Simulation summary

PW6B95-D3(BJ)//ωB97X-D3(BJ) run on the gas-phase oxidative addition RhH(CO)3 + SiHCl3 → RhH2(SiCl3)(CO)3 (remark: the same calculation in ωB97M-V missed its lab check on transition metals' reaction enthalpies) finished: ΔHr(T = 298 K) = -59.1 kJ/mol
PBE0-D3(BJ)//ωB97X-D3(BJ) run on abstraction reaction Ta(CH3)3Cl2 + Br → Ta(CH2)(CH3)2Cl2 + HBr in the gas phase (remark: the same calculation in ωB97M-V missed its lab check on transition metals' reaction enthalpies) finished: ΔHr(T = 298 K) = 34.9 kJ/mol